ScTi2N2 (space group C2/m) / r²SCAN / ΔE_f: -1.7 eV per atom
Mg3PdCu (space group P2_13) / r2SCAN+rVV10 / ΔE_f: -0.3 eV per atom
Zr2MoO6 (space group P-1) / HSE / ΔE_f: -2.9 eV per atom
Cd2TeSe (space group I-42d) / HSE / ΔE_f: -0.7 eV per atom
Bi5S7 (space group C2/m) / r2SCAN+rVV10 / ΔE_f: -0.4 eV per atom
KRh2As2 (space group I4/mmm) / r²SCAN / ΔE_f: -0.7 eV per atom
wolframite-type MgWO4 / r2SCAN0 / ΔE_f: -2.6 eV per atom [lab value: formation enthalpy = -1515.1 kJ/mol (298 K)]
Cd2Ir2O7 (space group Fd-3m) / GGA-PBEsol / ΔE_f: -1.0 eV per atom
Y4PtS2 (space group R-3m) / r2SCAN+rVV10 / ΔE_f: -1.6 eV per atom
Y3BiCu4W8O32 (space group C2) / HSE / ΔE_f: -2.1 eV per atom
GdRh3B2 (space group P6/mmm) / r2SCAN+rVV10 / ΔE_f: -0.8 eV per atom
monoclinic NaSbS2 (space group C2/c) / r²SCAN / ΔE_f: -0.8 eV per atom
MnBO3 (space group C2/c) / HSE / ΔE_f: -2.2 eV per atom
HfTaSe4 (space group Pm) / r²SCAN / ΔE_f: -1.1 eV per atom
SrOsO3 (space group Pnma) / r²SCAN / ΔE_f: -1.9 eV per atom
beta-VTeO4 (space group P21/c) / r2SCAN+U / ΔE_f: -1.8 eV per atom
HoNiCu4 (space group P-6m2) / r²SCAN / ΔE_f: -0.2 eV per atom
Ge4Te3S (space group P2/c) / r2SCAN+rVV10 / ΔE_f: 0.0 eV per atom
K2Ca(SeO3)2 (space group R-3) / r2SCAN+rVV10 / ΔE_f: -1.9 eV per atom
LiRhAl2 (space group Fm-3m) / r²SCAN / ΔE_f: -0.7 eV per atom
K7Ca8Bi8ZnCl48 (space group P1) / HSEsol / ΔE_f: -1.8 eV per atom
Sc3TiN4 (space group R-3m) / r2SCAN+rVV10 / ΔE_f: -2.2 eV per atom
K2HgSnTe4 (space group I-42m) / r²SCAN / ΔE_f: -0.7 eV per atom
Lu3Ag4Sn4 (space group Immm) / r²SCAN / ΔE_f: -0.4 eV per atom